Computed values

Task: estimate the PBEsol on HSE06 geometries result for Te on P's site next to interstitial H in zinc-blende GaP (F-43m) (charge +1, spin 1/2, about Cs symmetry, nucleus: P with 4 Ga at 2.36 to 2.37 Å, 2.36 Å from the atom with the most spin, mean of 2 alike) (remark: this charge is never the stable one; the isotropic part lacks core polarization; in a test radical the isotropic part was over 25% off the all-electron value).
Answer: ³¹P Fermi contact hyperfine constant 58.1 MHz and dipolar ³¹P hyperfine coupling T (A∥ = A_iso + 2T) 11.0 MHz

Q: What does r2SCAN with semicore states give for a Ga atom (bonded to 4 O at 1.81 to 1.86 Å) in amorphous mixed oxide of indium, gallium and zinc in the atomic proportions 1:2:1 (defect-free, quenched sample 5) (remark: such values missed their lab check; a learned potential made the glass)?
A: The ⁷¹Ga quadrupole coupling C_Q (eQV_zz/h) is -11.6 MHz.

Task: estimate the HSE06 hybrid DFT result for O-vacancy defect near the interface of an amorphous HfO2 film on amorphous Al2O3 (1.9 Å into the amorphous HfO2 from interface 1, at a site bonded to 3 Hf) (remark: one site in one model).
Answer: net magnetic moment (spin only) in charge state -1 1 Bohr magnetons, d_min(Hf–Hf) across the vacancy, q = -1 3.42 Å and largest local magnetic moment by Hirshfeld analysis, on Hf, charge state -1 0.30 Bohr magnetons

Task: estimate the RPBE result for a B adatom on Al(111) (remark: the same calculation in r2SCAN+rVV10 missed its lab check on barriers; the adatom is metastable, as it's lower once it enters or rearranges the surface; it may sink or react before it hops).
Answer: surface migration energy by the hopping mechanism, easiest direction 0.356 eV

Q: What does r2SCAN on HSE06 geometries give for an Au-for-Ge substitution (AuGe) in rutile GeO2 (No. 136) (charge -1, spin 1, about D2h symmetry, nucleus: Au with 6 O at 2.07 to 2.08 Å, part of the defect and with the most spin) (remark: transition-metal guests' couplings missed their lab check; the orbital term is left out, and may be large)?
A: The isotropic hyperfine parameter a for ¹⁹⁷Au is -122 MHz and the axial hyperfine constant b of the ¹⁹⁷Au nucleus (where A∥ = a + 2b) is -2.02 MHz.

Q: What does rev-vdW-DF2 give for an ordered monolayer of the phosphonic acid C12H27O3P (R-PO(OH)2 → RPO3* + H2, R = dodecyl) on bare Ir(111) (5.24 molecules per nm², 1 per cell) (remark: this kind of calculation missed its lab check; such changes were mostly too negative)?
A: The work function difference (coated minus uncoated) is -2.07 eV.

Q: What does r2SCAN+rVV10 give for the etch step (*Si)(*SiH)2Si(CH3) + HCl(g) → (*Si)(*SiH)SiCl(CH3) + *SiH2 (HCl breaking the Si-Si chain bond) on Si(110) with a single hydrogen atom chemisorbed on each first-layer silicon atom (1.25 nm² cell) (remark: not checked against measurements)?
A: The binding energy of the reactant to the surface (negative if bound) is -0.16 eV, the energy of the product state with respect to the non-interacting reactants is 1.23 eV and the energy change on forming the product from the separated reactants at the most favourable site identified is 0.82 eV.

Q: What does r2SCAN+rVV10//rev-vdW-DF2 give for the ALD surface step HI* + F* → HF* + I* on Ru(0001) with 11.8 nm⁻² of preadsorbed F (1.02 nm² cell) (remark: the same calculation in rev-vdW-DF2 missed its lab check on clean surfaces' barriers; an adsorbed state may be short-lived; the barrier may be far too high, as the top wasn't joined to the reactant; a lower path, on which other bonds change too, may exist; no saddle, as the path falls straight to the products)?
A: The proposed-path peak energy vs. separately adsorbed products is 2.27 eV.

Task: estimate the rev-vdW-DF2 + harmonic transition-state theory result for near-surface F out-diffusion in Mo(111) (the most weakly bound atom of an adsorbed layer of 5.8 F atoms/nm² (3 per cell), with the others left on the surface, from its most stable site up to 2.15 Å deep to that on the surface) (remark: not checked against measurements; a lower route may have been missed).
Answer: rate constant at 200 °C expressed as log₁₀(k/s⁻¹) 10.2, rate constant at 300 °C expressed as log₁₀(k/s⁻¹) 10.7 and rate constant at 400 °C expressed as log₁₀(k/s⁻¹) 11.0

Q: What does r2SCAN+rVV10 give for the etch step (*O)2Si(OH)2 + HF(g) + NH3(g) → (*O)SiF(OH)2 + *OH + NH3(g) (HF breaking the Si-O back bond, with NH3 as the proton's relay) on amorphous SiO2 with an OH coverage of 4.1 nm⁻² (at a site where one Si atom starts bonded to O at 1.60, O at 1.63, O at 1.64, O at 1.64 Å, 1.45 nm² cell) (remark: one patch of a glass that a learned potential made; one site of one small amorphous model; the saddle covers only a later part of the step; the surface is metastable, as it has a lower form)?
A: The zero-point correction to the activation barrier from the adsorbed state is 0.00 eV and the ZPE correction to E_TS (referenced to separated reactants) is 0.16 eV.

Q: What does HISS give for fluorine substituting for oxygen in amorphous indium gallium zinc oxide (In:Ga:Zn = 2:3:1) (at an O site originally bonded to Ga at 1.86 Å, Ga at 2.06 Å, In at 2.20 Å, In at 2.23 Å) (remark: a learned potential made the glass; not checked against measurements; one site in one model; one of its charges may have a lower form; includes a lasting rearrangement of the glass)?
A: The transition level (+1/-1) below E_c is 0.02 eV.

Task: estimate the DFT-LDA result for polar orthorhombic (Pca21) HfO2 with Al on 3.12% of the cation sites and H on 1.56% of the anion sites (stress-free, one quasi-random Hf31AlO63H cell, uniform polarization reversal with the polar and spacer layers swapping roles) (remark: not checked against measurements).
Answer: relative energy of the reversed state (initial state = 0, dopants not redistributed) 17.8 meV per formula unit and P_s = ΔP/2 along the c axis 54.5 μC cm⁻²